{"formula": "tetragonal N2O5Zr4", "sg": "I4cm", "xc": "r2SCAN meta-GGA", "formation energy [eV/atom]": -3.14}
{"formula": "hexagonal Mn5Ni", "sg": "P-62m", "xc": "r2SCAN meta-GGA", "density [g/cm³]": 8.907, "mean distance to the nearest neighbour [Å]": 2.425, "lattice constant a [Å]": 4.276, "lattice constant c [Å]": 3.926, "mean distance from the Ni site to its 12 nearest neighbours [Å]": 2.448}
{"formula": "cubic Al2Pu", "sg": "Fd-3m", "xc": "rMS-RPBEl", "remark": "not the ground state", "volume [Å³/atom]": 19.5}
{"formula": "orthorhombic Ni4PdPt3", "sg": "Pmm2", "xc": "AM05", "net magnetic moment [μB/atom]": 0.48}
{"formula": "tetragonal Cu3IrSc4", "sg": "P4/mmm", "xc": "r2SCAN+rVV10", "formation energy [eV/atom]": -0.49}
{"formula": "rhombohedral Hf3In2", "sg": "R-3m", "case": "at 2 GPa", "xc": "HSE06 hybrid DFT", "theoretical band gap [eV]": 0.00}
{"formula": "orthorhombic CaCoMg2", "sg": "Cmcm", "xc": "SevenNet-l3i5 (machine-learned potential)", "volume [Å³/atom]": 21.9}
{"formula": "cubic GeMnRhZr", "sg": "F-43m", "case": "on the lattice of TiMnRhGe", "xc": "BEEF-vdW", "largest spin moment on one atom [μB]": 0.000, "Poisson's ratio (Hill average)": 0.325, "longitudinal speed of sound in a polycrystal [km/s]": 6.633, "transverse speed of sound in a polycrystal [km/s]": 3.374, "elastic Debye temperature [K]": 473.2}
{"formula": "CsCoC4O4", "sg": "I-4", "xc": "PET-OMat-S (machine-learned potential)", "volume [Å³/atom]": 19.7}
{"formula": "tetragonal InRu4Sc5", "sg": "P4/mmm", "xc": "PET-OMat-S (machine-learned potential)", "volume [Å³/atom]": 17.8}
{"formula": "Fe7Al", "sg": "I4/mmm", "case": "+2.4% biaxial strain in the (001) plane", "xc": "r2SCAN meta-GGA", "theoretical band gap [eV]": 0.00}
{"formula": "trigonal CrN6Nb3Ti2", "sg": "P3m1", "case": "on the lattice of Hf2Nb3CrN6", "xc": "DFT (PBEsol)", "mean distance to the nearest neighbour [Å]": 2.158, "mean distance from the Ti site to its 6 nearest neighbours [Å]": 2.164}